DFT results

r²SCAN gives N_i at the Σ3 (112)[1-10] STGB in CsCl-type RuAl (1.15 solute atoms per nm²) a shortest N-Al distance of 1.96 Å, a shortest N-Ru distance of 1.99 Å, a Bader charge of the N solute of -1.64 e and an expansion normal to the boundary, relative to the clean one of 0.06 Å.
r²SCAN predicts that a pair of substitutional molybdenum (replacing aluminum) and interstitial nitrogen atoms in aluminum in Fm-3m (108-site supercell, 3.50 Å apart, sharing 2 host neighbours, N beside 4 Al) has a shortest N-Al distance of 1.83 Å.